Task: estimate the RPBE result for Sc diffusion in bulk hcp Ru (remark: the same calculation in r2SCAN missed its lab check).
Answer: migration barrier of the Sc_Ru–V_Ru complex 2.15 eV